{"compound": "diamond cubic Si", "space_group": "Fd-3m", "system": "defect pair of substitutional Sn and a N interstitial defect, charge 0, Cs symmetry, local vibrational mode: the highest of 3", "method": "RPBE at r²SCAN's lattice", "harmonic wavenumber (64-site cell, one k-point) [cm-1]": 907}